{"formula": "SrCaU2O8", "sg": "R-3m, No. 166", "xc": "r2SCAN meta-GGA", "mean Bader atomic volume of strontium [Å^3]": 15.7, "mean Bader atomic volume of calcium [Å^3]": 11.4, "mean Bader atomic volume of uranium [Å^3]": 13.7, "mean Bader atomic volume of oxygen [Å^3]": 13.0}